Computed values

compound, case, theory, new Zn-Ge bond length in the product [Å], new C-Ge bond length in the product [Å]
"bare Ge(100)-p(2×2), buckled-dimer reconstruction", "reaction ZnEt2 → ZnEt* + Et* (dissociative adsorption), lateral cell area of 1.28 nm²", r2SCAN+rVV10, 2.36, 1.98